Computed values

Crystal & Space group & Case & Method & Remark & Result \\
\hline
LaAu$_{3}$Sc$_{4}$O$_{12}$ & Im$\bar{3}$ & - & r²SCAN & - & hole polaron mass 4.0 m_e \\
CdSnF6 & R-3 & Al on Sn's site, in the growth that favours it most & r2SCAN with HSE06 band edges & further charges may be stable & formation energy with Fermi level at valence band top (charge 0) 1.07 eV \\
Fe$_{2}$SnSb$_{2}$ & C2/c & - & r2SCAN + SOC & - & magnetic anisotropy constant 0.098 MJ/m³; magnetic anisotropy energy 0.032 meV per magnetic atom \\
SrPdSbO$_{6}$ & P312 & - & HSE & - & theoretical band gap 0.45 eV \\
ZrCo$_{4}$Zn$_{8}$ & I4/mmm & - & r2SCAN + SOC & - & magnetic anisotropy constant 0.51 MJ/m³; magnetic anisotropy energy 0.14 meV per magnetic atom; magnetic anisotropy field 3.2 T; magnetic hardness parameter 1.98; bound on the energy product 33 kJ/m³ \\
MgP$_{2}$ & P4$_{3}$2$_{1}$2 & conduction electrons & HSE06 + SOC & - & Seebeck coefficient at 600 K (doping 1e+18 per cm³) -602 μV/K; Seebeck coefficient at 600 K (doping 1e+19 per cm³) -404 μV/K; Seebeck coefficient at 600 K (doping 1e+20 per cm³) -210 μV/K; Seebeck coefficient at 600 K (doping 1e+21 per cm³) -69 μV/K \\
Ag$_{2}$CdSnTe$_{2}$Se$_{2}$ & Fmm2 & - & r2SCAN+rVV10 & - & rms displacement along one axis at 0 K (Ag) 0.058 Å; rms displacement along one axis at 0 K (Cd) 0.051 Å; rms displacement along one axis at 0 K (Sn) 0.042 Å; rms displacement along one axis at 0 K (Te) 0.045 Å; rms displacement along one axis at 0 K (Se) 0.049 Å \\
SrIn$_{2}$Se$_{4}$ & Fddd & $\mathrm{In_{Se}}$, Wyckoff position 32h (0.02, 0.25, 0.59), at the chemical potential limit most favourable to the defect & r2SCAN+rVV10 with HSE06 band edges & - & formation energy with Fermi level at valence band top (charge +1) 0.39 eV \\
RbNiP & P21/m & - & r2SCAN+rVV10 & - & volume 27.4 Å³ per atom \\
TaO2 & I41/a & - & r2SCAN + SOC & The undoped crystal's own electrons and holes change the coefficient by 10 μV/K or more up to 10¹⁹ per cm³ at 600 K and up to 10²⁰ at 900 K, and the second set's often at heavier doping and lower temperature too. Those values, of which some even have their sign reversed, hang on the gap, and on giving electrons and holes the same relaxation time. r2SCAN usually makes a gap too narrow. HSE06 gives these bands a gap of 1.32 eV; The holes are so heavy that they may hop rather than move in bands, which the calculation assumes & undoped Seebeck coefficient with scattering by density of states (300 K) -348 μV/K \\
LaCuMg$_{2}$S$_{4}$ & Cmcm & - & HSE06 + SOC & - & undoped Seebeck coefficient (900 K) -492 μV/K \\
CsAgOsCl6 & C2, No. 5 & 189Os Mössbauer spectroscopy & r2SCAN+rVV10 & - & quadrupole coupling (Os) 24.52 mm/s; field gradient Vzz (Os) 34.4 ×10²¹ V/m²; field gradient's asymmetry (Os) 0.64 \\
ZrRuSb & F-43m & neutral Zr vacancy, Zr-rich & r²SCAN & - & formation energy 2.27 eV \\
trigonal Nd$_{2}$O$_{2}$Se(01$\bar{1}$1) with an orthorhombic ZrSi$_{2}$(010) overlayer & - & - & r2SCAN+rVV10 & - & interface dipole 1.48 eV \\
Cd(0001) on Mo2C(101) (ζ-Fe2N structure) & - & - & r2SCAN+rVV10 & - & work of separation 1.96 J/m²; work of adhesion (at most twice the metal's surface energy) 0.92 J/m²; contact angle 0 degrees \\
Pb$_{2}$NiPaS$_{5}$ & Cmc2$_{1}$ & - & r2SCAN shifted to the HSE06 gap & - & onset of direct absorption at 10 per μm 1.82 eV \\
MoFeIr$_{2}$ & I4/mmm & - & r2SCAN + SOC & - & magnetic anisotropy constant -0.43 MJ/m³; magnetic anisotropy energy -0.15 meV per magnetic atom \\
Pd$_{2}$PtCu$_{2}$Au$_{2}$ & C2/m & - & r²SCAN & - & field gradient Vzz (Pt) -6.70 ×10²¹ V/m²; field gradient's asymmetry (Pt) 0.28 \\
LuNbO$_{4}$ & P2/c & holes & HSE06 + SOC & - & highest power factor over relaxation time (with a coefficient of at least 100 microvolt per K, 300 K) 5.9 ×10¹⁰ W/(m K² s) \\
CrNi$_{3}$Rh$_{2}$ & C2/m & - & r²SCAN & - & states at the Fermi level per eV per atom of its element (Cr 3d) 1.13; states at the Fermi level per eV per atom of its element (Ni 3d) 1.26; states at the Fermi level per eV per atom of its element (Rh 4d) 0.96 \\
Ba$_{2}$MgB$_{6}$O$_{12}$ & R$\bar{3}$ & $\mathrm{O_{i}}$ & r2SCAN with HSE06 band edges & further charges may be stable & transition level above valence band (+2/+1) 0.05 eV; transition level above valence band (0/-2) 2.80 eV; transition level below conduction band (0/-2) 4.40 eV \\
Fe$_{73}$Nb$_{10}$B$_{17}$ glass (at.%) & - & - & r²SCAN & a learned potential made the glass; the density missed its lab check & Young's modulus 150.300 GPa; mean coordination by solid-angle shells 12.295; mean bond length by solid-angle shells 2.531 Å \\
Sn$_{3}$As$_{2}$Te$_{2}$S$_{4}$ & R$\bar{3}$m & holes & HSE06 + SOC & - & highest power factor over relaxation time (with a coefficient of at least 100 microvolt per K, 300 K) 10 ×10¹⁰ W/(m K² s) \\
Co$_{83}$Zr$_{10}$Ta$_{7}$ glass (at.%) & - & - & r²SCAN & a learned potential made the glass; the density missed its lab check & mean coordination by solid-angle shells 12.465; mean bond length by solid-angle shells 2.61 Å \\
Mg$_{6}$MnVO$_{8}$ & P4/mmm & - & r2SCAN + SOC & - & orbital moments (spins along [110], Mn) 0.003 μB; orbital moments (spins along c, Mn) 0.004 μB \\
junction between Ga0.9375In0.0625N and In0.25Al0.4375Ga0.3125N on Ga0.9375In0.0625N(0001) & - & - & HSE06 + SOC & the electron barrier from the first layer into the second missed its lab check & electron barrier from the first layer into the second -0.060 eV; theoretical second layer's gap 3.055 eV \\
Ag$_{4}$CdGe$_{2}$S$_{7}$ & Cc & - & r2SCAN + SOC & The undoped crystal's own electrons and holes change the coefficient by 10 μV/K or more up to 10¹⁸ per cm³ at 900 K, and the second set's often at heavier doping and lower temperature too. Those values hang on the gap, and on giving electrons and holes the same relaxation time. r2SCAN usually makes a gap too narrow. HSE06 gives these bands a gap of 1.85 eV & undoped conductivity over relaxation time (best conducting, 600 K) 0.00013 ×10¹⁸ per Ω m s; undoped conductivity over relaxation time (second, 600 K) 0.00011 ×10¹⁸ per Ω m s; undoped conductivity over relaxation time (third, 600 K) 0.00011 ×10¹⁸ per Ω m s \\
RhPt3Sb4 & P2/m & - & r²SCAN & - & lowest plasmon 17.48 eV \\
Mg$_{2}$GeO$_{4}$ & Pnma & $\mathrm{O_{i}}$ & r2SCAN with HSE06 band edges & - & transition level above valence band (+2/+1) 0.14 eV \\
SrPtSb & P6$_{3}$/mmc & - & r2SCAN+rVV10 & - & field gradient Vzz (Pt) 22.5 ×10²¹ V/m²; field gradient's asymmetry (Pt) 0.00 \\
Ta$_{2}$VB$_{6}$ & P6/mmm & - & r2SCAN + SOC & - & orbital moments (spins along c, V) 0.011 μB \\
monoclinic ZrO$_{2}$ & - & $\mathrm{Cl_{O}}$-$\mathrm{Sr_{Zr}}$ pair & HSE & - & binding energy (positive if they attract) (Cl_O(+1) + Sr_Zr(-2) → Cl_O–Sr_Zr(-1)) 1.04 eV; binding energy (positive if they attract) (Cl_O(0) + Sr_Zr(-2) → Cl_O–Sr_Zr(-2)) 0.86 eV \\